DFT results

Crystal & System & Theory & Remark & κ$_{ph}$ (T = 300 K, n$_{def}$ = 1 × 10²¹ cm⁻³) [W/mK] \\
\hline
4H-carborundum & point defect Ta$_{\mathrm{Si}}$, 4H structure, k site of the Si sublattice, defect charge +1, phonon-carrier scattering excluded, isotropic average & HSE06 (partly with r²SCAN force constants) + T-matrix and Boltzmann transport & the same calculation in r2SCAN missed its lab check on dopants that give free carriers; the defect's scattering is probably a little low; rough, as it's largely extrapolated to long waves; from a small supercell, whose images affect the defect strongly & 40.1 \\